When MgInBi₂ [P4/mmm] is calculated with r²SCAN+rVV10, the R at λ = 450 nm is 70 %, the R at λ = 550 nm is 69 %, the R at λ = 633 nm is 72 % and the R at λ = 650 nm is 72 %.

We ran r2SCAN meta-GGA on Pt3Cu4Zn [Immm] and found that its R at λ = 450 nm is 61 %, its R at λ = 550 nm is 66 %, its R at λ = 633 nm is 67 % and its R at λ = 650 nm is 67 %.

We ran r2SCAN meta-GGA on YSc₂MgCu₄ [R3̄m] and found that its R at λ = 450 nm is 41 %, its R at λ = 550 nm is 49 %, its R at λ = 633 nm is 56 % and its R at λ = 650 nm is 58 %.

We ran r2SCAN meta-GGA on CoIrSe₆ [P1̄] and found that its R at λ = 450 nm is 47 %, its R at λ = 550 nm is 47 %, its R at λ = 633 nm is 47 % and its R at λ = 650 nm is 48 %.